DFT (PBEsol) gives HfCo2Si2 (100) (#139) (3.7 Å film) a mean distance to the nearest neighbour of 2.303 Å, a distance between the film's outermost nuclei of 2.499 Å and a shortest distance between two atoms of 2.208 Å.

r2SCAN meta-GGA predicts that RuNiCu (I4mm) has a density of states within about 0.2 eV of the Fermi level of 1.199 states/eV per atom and a mean Fermi velocity of 2.866 10⁵ m/s.

DFT (PBEsol) gives Ta3HfC4 (#215) a bulk modulus of 221 GPa.

r2SCAN+rVV10 predicts that Nb2SeS3Br4 (#8) has a calculated band gap of 1.40 eV.